* MnInPCl (#160), 2D sheet, 1 layer thick: DFT (LDA) magnetization M 0.74 μB/atom
* orthorhombic FeCoTe2 (Imm2, No. 44), (100) face, 9.8 Å thick: DFT-PBEsol magnetization M 0.41 μB/atom
* VTiO$_4$ (#65), (100) face, d$_{slab}$ = 13.0 Å: DFT-PBE magnetization M 0.17 μB/atom
* Fe2CoPt (Cmcm): DFT-r2SCAN magnetization M 2.03 μB/atom
* 1T-VTe$_2$ (#164), 2D sheet, 2-layer slab: r²SCAN+D3(BJ) magnetization M 0.45 μB/atom
* Pd$_2$Co$_3$, (001) slab, around 8 Å thick, {210} surface in the parent cubic setting: LDA (VWN) magnetization M 1.23 μB/atom
* Co (#225): r²SCAN+rVV10 magnetization M 1.81 μB/atom [measured: saturation moment per atom = 1.753 μB (fcc, 0 K)]
* NiCo$_2$Mn (#25): DFT-PBE magnetization M 1.39 μB/atom
* FeCo, (010) slab, around 8 Å thick, {110} surface in the parent cubic setting: DFT-PBE magnetization M 2.21 μB/atom
* CoFe$_3$ (#51): DFT-PBEsol magnetization M 2.26 μB/atom [measured: CoFe3 (phase not stated): saturation moment per atom = 2.5 μB (approximate peak value of Fe-Co alloys near this composition)]
* CuLiCo$_2$O$_8$ (#71): DFT-PBE magnetization M 0.43 μB/atom
* NiPd (#166): DFT-PBEsol magnetization M 0.51 μB/atom
* TiV3O8 (C2/m): DFT-PBEsol magnetization M 0.25 μB/atom
* Co$_3$Pt$_4$Fe (#115): DFT (LDA) magnetization M 1.13 μB/atom
* NiCoFe$_2$ (#123), (110) face, d$_{slab}$ = 6.1 Å: WC magnetization M 2.03 μB/atom
* L12 PdFe$_3$, (111) face, d$_{slab}$ = 6.5 Å: DFT-r2SCAN magnetization M 2.32 μB/atom